4H-SiC (P63mc), vanadium-for-Si substitution, 4H, Q = -1, total spin 1, on Si_k, approximately C_3v site symmetry | r²SCAN on HSE06 geometries | net spin on all the C atoms: 0.03 electrons | net spin on all the Si atoms: 0.15 electrons | net spin on all the V atoms: 1.81 electrons
C (Fd-3m), Hg on C's site, charge +1, spin 3/2, about Td symmetry | HSE06 | net spin on all the C atoms: 2.62 electrons | net spin on all the Hg atoms: 0.38 electrons
beta-Si3N4 (P63/m), complex formed by a C-for-Si substitution and a Hf-for-Si substitution, q = +1, S = 1/2, approximately C1 symmetry | DD-PBE0 on HSE06 geometries | net spin on all the C atoms: 0.00 electrons | net spin on all the Hf atoms: -0.01 electrons | net spin on all the N atoms: 0.98 electrons | net spin on all the Si atoms: 0.02 electrons